Q: What does r2SCAN give for TiWRuAl2 in I4mm?
A: The density of electronic states g(E) within roughly 0.2 eV on either side of the Fermi level is 0.659 states/eV per atom.

Task: estimate the revTPSS result for Ti2Ta3C5 in C2/m.
Answer: density of electronic states g(E) within roughly 0.2 eV on either side of the Fermi level 0.300 states/eV per atom

Task: estimate the PBE+D3(BJ) result for TaPtTe4 in P2/m.
Answer: density of electronic states g(E) within roughly 0.2 eV on either side of the Fermi level 0.602 states/eV per atom

Q: What does AM05 give for TiMoCN in P3m1?
A: The density of electronic states g(E) within roughly 0.2 eV on either side of the Fermi level is 0.358 states/eV per atom.

Q: What does LDA give for Pd6AlBBi in P-6 (under uniaxial strain of -3.6% in the [0001] direction)?
A: The density of electronic states g(E) within roughly 0.2 eV on either side of the Fermi level is 0.325 states/eV per atom.

Q: What does vdW-DF-C09 give for FeB-type titanium monosilicide in Pnma (ε = +2.4% along [001], all other strain components zero)?
A: The density of electronic states g(E) within roughly 0.2 eV on either side of the Fermi level is 0.322 states/eV per atom.

Q: What does AM05 give for MoNiCuAl in Pmmm (ε_biax = +1% in the (001) plane)?
A: The density of electronic states g(E) within roughly 0.2 eV on either side of the Fermi level is 1.068 states/eV per atom and the average vF is 2.495 10⁵ m/s.

Q: What does PBE give for tau-AlMn in P4/mmm?
A: The density of electronic states g(E) within roughly 0.2 eV on either side of the Fermi level is 0.536 states/eV per atom, the average vF is 4.678 10⁵ m/s, the electron spin polarization in an energy window around EF is -39.73 %, the modulus of rigidity (Hill average) is 82.89 GPa, the Young's modulus (Voigt–Reuss–Hill average) is 205.4 GPa and the elastic modulus C11 is 285.7 GPa.

Task: estimate the r2SCAN result for CoNiAu2Sn4 in P2/m (ε_biax = +3% in the (100) plane).
Answer: density of electronic states g(E) within roughly 0.2 eV on either side of the Fermi level 0.486 states/eV per atom, strain energy per atom 19.55 meV atom⁻¹ and average in-plane stress (tensile positive) 5.289 GPa

Q: What does PBE give for PtNi3Ge4 in Pm?
A: The density of electronic states g(E) within roughly 0.2 eV on either side of the Fermi level is 0.342 states/eV per atom, the modulus of rigidity (Hill average) is 60.06 GPa and the Young's modulus (Voigt–Reuss–Hill average) is 157.0 GPa.

Q: What does LDA give for HfPd2Te4Se2 in P3m1 (ε_biax = -1.6% in the (0001) plane)?
A: The density of electronic states g(E) within roughly 0.2 eV on either side of the Fermi level is 0.487 states/eV per atom.

Q: What does PBEsol give for B2 TaMo?
A: The density of electronic states g(E) within roughly 0.2 eV on either side of the Fermi level is 0.581 states/eV per atom and the average vF is 8.090 10⁵ m/s.

Task: estimate the PBEsol result for NbMo in Cmmm (ε_biax = +3% in the (100) plane).
Answer: density of electronic states g(E) within roughly 0.2 eV on either side of the Fermi level 0.693 states/eV per atom, average vF 6.935 10⁵ m/s, strain energy per atom 35.56 meV atom⁻¹ and average in-plane stress (tensile positive) 11.61 GPa

Task: estimate the PBE result for TaNbAsP in Pmm2 (ε_biax = -0.75% in the (001) plane) (remark: doubtful).
Answer: density of electronic states g(E) within roughly 0.2 eV on either side of the Fermi level 0.115 states/eV per atom

Q: What does PBEsol give for FeCoSi4 in R-3m (under uniaxial strain of -2.4% in the [1-100] direction)?
A: The density of electronic states g(E) within roughly 0.2 eV on either side of the Fermi level is 0.593 states/eV per atom, the strain energy per atom is 2.879 meV atom⁻¹ and the uniaxial tensile stress (negative in compression) is -3.107 GPa.

Q: What does PBE+D3(BJ) give for gallium(III) selenide (Ga2Se3) in R-3m?
A: The density of electronic states g(E) within roughly 0.2 eV on either side of the Fermi level is 0.189 states/eV per atom.

Task: estimate the optB88-vdW result for CsCl-type YRh (remark: doubtful).
Answer: density of electronic states g(E) within roughly 0.2 eV on either side of the Fermi level 0.557 states/eV per atom and average vF 4.732 10⁵ m/s

Task: estimate the PBEsol result for LuCrAsS in P4/nmm.
Answer: density of electronic states g(E) within roughly 0.2 eV on either side of the Fermi level 0.274 states/eV per atom and largest local magnetic moment (spin contribution) 2.587 μ_B

Task: estimate the r2SCAN+rVV10 result for HgZnOS in P3m1.
Answer: density of electronic states g(E) within roughly 0.2 eV on either side of the Fermi level 0.136 states/eV per atom

Q: What does PW91 give for C40 tantalum digermanide (+2.25% (0001) biaxial strain, out-of-plane dimension fixed)?
A: The density of electronic states g(E) within roughly 0.2 eV on either side of the Fermi level is 0.375 states/eV per atom, the strain energy per atom is 16.85 meV atom⁻¹ and the average in-plane stress (tensile positive) is 6.778 GPa.

Q: What does GFN1-xTB (tight binding) give for SnC8Si in Cm?
A: The density of electronic states g(E) within roughly 0.2 eV on either side of the Fermi level is 0.119 states/eV per atom, the modulus of rigidity (Hill average) is 193.0 GPa and the Young's modulus (Voigt–Reuss–Hill average) is 483.0 GPa.

Task: estimate the r2SCAN result for RhCu2Al3 in Fmm2.
Answer: density of electronic states g(E) within roughly 0.2 eV on either side of the Fermi level 0.265 states/eV per atom

Task: estimate the r2SCAN result for CuAuO2 in R-3m.
Answer: density of electronic states g(E) within roughly 0.2 eV on either side of the Fermi level 0.300 states/eV per atom, average vF 3.792 10⁵ m/s, electron spin polarization in an energy window around EF -2.71 % and largest local magnetic moment (spin contribution) 0.839 μ_B

Q: What does r2SCAN+rVV10 give for InBPSb in Pmm2?
A: The density of electronic states g(E) within roughly 0.2 eV on either side of the Fermi level is 0.445 states/eV per atom.